Computed values

1. MgPtSn (space group P-62m), (10-10) surface, 10.7 Å film: PET-OMat-S (machine-learned potential) surface formation energy 1.0 J/m²
2. monoclinic TbTaO4 (space group No. 15), (010) facet, 5.5 Å thick layer: DFT-r2SCAN (remark: doubtful: the cell isn't fully relaxed) surface formation energy 1.3 J/m²
3. tetragonal RuRh2 (space group No. 139), (001) facet, 17.0 Å thick layer: DFT-r2SCAN surface formation energy 2.5 J/m²
4. rhombohedral Ti2Cr2C3 (space group No. 166), (10-11) facet, 12.7 Å thick layer: DFT-r2SCAN (remark: doubtful: the reference from which the result counts may be unsound) surface formation energy 2.5 J/m²
5. hexagonal MgScNi (space group No. 189), (10-10) facet, 6.1 Å thick layer: DFT-PBEsol surface formation energy 1.4 J/m²
6. orthorhombic Ti3Se (space group No. 63), (010) facet, 14.1 Å thick layer: DFT (LDA) (remark: doubtful: it includes the strain energy of another functional's geometry) surface formation energy 2.2 J/m²
7. rhombohedral BaRh2In (space group No. 166), (10-10) facet, 8.0 Å thick layer: DFT-PBEsol surface formation energy 1.2 J/m²
8. orthorhombic Ga5N2P2As (space group No. 44), (100) facet, 3.6 Å thick layer: DFT-r2SCAN surface formation energy 0.6 J/m²
9. monoclinic K2Li2HfSe4 (space group No. 12), (010) facet, 4.0 Å thick layer: DFT-HSE06 surface formation energy 0.2 J/m²
10. tetragonal Rh2Pt (space group No. 139), (110) facet, 9.5 Å thick layer: PET-OMAD-S (machine-learned potential) surface formation energy 2.5 J/m²
11. cubic Al12Si (space group No. 204), (001) facet, 3.8 Å thick layer: DFT-PBEsol surface formation energy 1.1 J/m²
12. hexagonal KCuTe (space group No. 194), (11-20) facet, 6.6 Å thick layer: HSE12s (remark: doubtful: it includes the strain energy of another functional's geometry) surface formation energy 0.3 J/m²
13. CsCaBr3 (space group Cmcm), (100) surface, 6.4 Å film: DFT-PBEsol surface formation energy 0.3 J/m²
14. TaNiAl2 (space group P4/mmm), (110) surface, 4.0 Å film: vdW-DF-C09 (remark: doubtful: it includes the strain energy of another functional's geometry) surface formation energy 2.3 J/m²
15. cubic VMnRuCo (space group No. 216), (110) facet, 4.1 Å thick layer: PBEsol+SOC (remark: doubtful: it includes the strain energy of another functional's geometry) surface formation energy 2.7 J/m²
16. monoclinic Zr6MoAg (space group No. 12), (100) facet, 9.3 Å thick layer: BEEF-vdW (remark: doubtful: it includes the strain energy of another functional's geometry) surface formation energy 1.6 J/m²